First-principles data

Formula & System & Functional & Remark & ⟨d⟩ of the stretching bonds [Å] & Cartesian interatomic force constant along the bond [eV/Å²] & Contribution of the assigned motion to the band [%] \\
\hline
SiO₂(101) (α-cristobalite, 4.9 single silanols/nm²) & band of the Si-O stretch of OH bonded to Si (mixed with the bend of OH bonded to Si; motion of the slab's own bonds; the 3rd highest in wavenumber of 3 such; one mode per cell) at the reacting site after the step O-H* + SiPh(OMe)3 → O-SiPh(OMe)2* + MeOH, 1.6 nm² per periodic cell & r2SCAN+rVV10 & the product may have lower forms & 1.628 & 26.6 & 57 \\